According to TASK on r²SCAN geometries, α-Ga2O3 (R-3c) doped with Ta on 3.12% of the Ga sites (1.3×10²¹ cm⁻³) (periodic array of neutral dopants, at the undoped r2SCAN lattice, site symmetry 1, no spin-orbit coupling) (remark: not checked against measurements; another form is close in energy, and other methods may prefer it; dopant states pin the Fermi level, so the carrier count is an estimate) has an average energy above EV of the second-lowest majority-spin Ta d-derived level in the CB of 5.56 eV, a second-lowest majority-spin Ta d resonant band minimum in the conduction band relative to the VBM of 5.51 eV, a maximum energy of the second-lowest majority-spin Ta d level within the conduction band above the VBM of 5.63 eV, an occupation of the second-lowest resonant Ta d level in the conduction band, spin-majority channel of 27 % and a share on Ta of the second-lowest majority-spin Ta d level in the conduction band of 66 %.